First-principles data

compound	symmetry	method	volume per atom [Å³/atom]
Ag1 In1 Te3 Zn1	Cm	HSE	32.4